Simulation summary

| crystal | space group | case | functional | remark | result |
|---|---|---|---|---|---|
| Ca2O4Ti | Pnma, orthorhombic | Sm_Ca, 4c site (0.22, 0.25, 0.49), most favorable growth conditions for this defect | r2SCAN with HSE06 band edges | further charges may be stable | formation energy with Fermi level at valence band top (charge +1) -3.88 eV; formation energy with Fermi level at valence band top (charge 0) 0.57 eV |
| CsCuLa2Se4 | Cmcm, orthorhombic | (001) facet, top layer Se, then La, from the bulk band edges | HSE | - | electron affinity 3.71 eV |
| STeZn2 | Cm, monoclinic | hole self-trapping | r²SCAN | no self-trapped carrier was found | trapping energy 0.00 eV |
| GaSe | P-6m2 | F on Se's site, site 2g at 0 0 0.35, in the growth that favours it most | r2SCAN+rVV10 with HSE06 band edges | - | formation energy with Fermi level at valence band top (charge +1) 1.06 eV; formation energy with Fermi level at valence band top (charge 0) 1.77 eV; formation energy with Fermi level at valence band top (charge -1) 2.58 eV |
| Cu2Na2O11Si4 | P-1, triclinic | (01-1) facet, top layer Cu, then NaO, from the bulk band edges | HSE | - | electron affinity 2.64 eV |
| Ca2P3Pt4 | I-4m2, tetragonal | (101) facet, top layer Pt, then P, Pt, P, Pt and P | r²SCAN | - | work function 5.12 eV |
| GaK6Na3Sb4 | P63/mmc, hexagonal | Ba_K, growth conditions giving the lowest defect formation energy | r2SCAN+rVV10 with HSE06 band edges | further charges may be stable | formation energy with Fermi level in mid gap 0.42 eV |
| Pr2Se5U | Pnma, orthorhombic | (110) facet, top layer Se, then Se, Se, Se and 2 Pr | r2SCAN+rVV10 | - | outer atoms move out from slab middle (Se) -0.11 Å |
| Cr0.25W0.75B | I41/amd, tetragonal | disordered solid solution | r²SCAN | - | formation energy -0.38 eV per atom |
| CuBSe2 | Pna21 | N on Se's site, site 4a at 0.06 0.6 0.66 | HSE | - | transition level above valence band (0/-1) 0.07 eV; transition level below conduction band (0/-1) 2.54 eV |
| Y0.75Gd0.25AlO3 | Pnma, orthorhombic | disordered solid solution | HSE | - | calculated band gap 7.24 eV |
| CoFe7 | C2/m, monoclinic | (001) facet, top layer half a layer of Fe, then Fe, Fe, Fe and Co | r²SCAN | - | surface energy 2.65 J/m² |